Calculated properties

Formula  Space group  System  Method  Remark  Result
PbLaFeTiO6  No. 216  -  MACE-MPA-0 (machine-learned potential)  -  cell volume per atom 12 Å^3/atom
TaNbN2  C2  -  LDA  doubtful  conduction-band effective mass 0.47 m_0
YNbN2S  P-6m2  +0.5% uniaxial strain along [0001]  PBE0@PBE  -  calculated minimum direct band gap 2.095 eV
Ti6CN5  No. 12  +2.25% (100) biaxial strain, out-of-plane dimension fixed  LAK  -  DOS near E_F (about ±0.4 eV) 0.366 states/eV per atom
Janus SnSSe  P3m1  -  rev-vdW-DF2  -  cell volume per atom 25 Å^3/atom
Ga8P5As3  Pm  -  PBE  -  directionally averaged hole effective mass (harmonic mean) 0.166 m_0
CuGaSSe  No. 25  -  PBEsol  -  lowest optical phonon frequency at Γ (imaginary shown as negative) 65.88 cm⁻¹
D023 HfAl3  I4/mmm  +0.75% biaxial strain in the (100) plane  PBE  -  cell volume per atom 17 Å^3/atom